| Formula | Space group | Functional | Mean atomic volume [A^3/atom] |
|---|---|---|---|
| Ta2Nb2ZrMoN6 | P-6 | r2SCAN | 12 |